Simulation summary

V2Cr2C3 (space group Cmcm) by r²SCAN → formation energy -0.27 eV per atom
CdIn4Sb4Se (space group Cm) by HSE06+D3 → calculated least direct gap 0.66 eV, calculated band gap with spin-orbit coupling 0.45 eV, density 5.85 g/cm³, energy above competing phases 28 meV/atom
Sc7CrW12O48 (space group P1) by r²SCAN → formation energy -2.73 eV per atom
Pd6CuSn2 (space group P4_2/mnm) by r²SCAN → density 11.12 g/cm³, energy above competing phases 5 meV/atom, cohesive energy 4.33 eV/atom, states at Fermi level 0.39 per eV per atom
Ti4V3 (space group P2_1/m) by r²SCAN → bulk modulus 112 GPa
PbHgO2 (space group R-3m) by G₀W₀@r2SCAN → calculated band gap by G0W0 2.22 eV
BaIn2P2 (space group P6_3/mmc) by HSE → calculated least direct gap 0.71 eV, calculated band gap with spin-orbit coupling 0.71 eV
LuBi2O4Cl (space group P4/mmm), (001) surface by r²SCAN (remark: may be polar) → surface energy 1.06 J/m²
Zr30Nb6C35Cl (space group Cm), spin-paired calculation by r²SCAN → density 6.72 g/cm³, cohesive energy 7.58 eV/atom, states at Fermi level 0.187 per eV per atom
Pd2Pt8Zn (space group C2/m), interstitial Be by r²SCAN → binding energy of one added Be atom 0.20 eV, volume that one added Be atom takes up 10.1 Å³, change of the cell's net moment with one Be atom added 0.00 μB
Li24CoNb7O32 (space group Cm) by HSEsol (remark: the magnetic order is undecided) → magnetic moment 0.03 μB per atom
Ti3VMo (space group P2_1/m), (12-3) slab by r²SCAN → work function 3.44 eV
Sc2S3 (space group Fddd), vanadium atom occupying a Sc lattice site by the study of a defect (r2SCAN, against HSE06's band edges) → defect's formation energy in mid-gap, under the growth that favours it 0.40 eV
HfNb2Mo (space group F-43m), (110) slab, slab: large by RPBE → adsorption energy of O by RPBE -2.245 eV
Hg5I2 (space group C2/m) by HSE → calculated least direct gap 1.37 eV, calculated band gap with spin-orbit coupling 0.80 eV
SrCu4Al2 (space group I4/mcm) by RPBE (remark: +3.15 eV on another face) → adsorption energy of C by RPBE 2.55 eV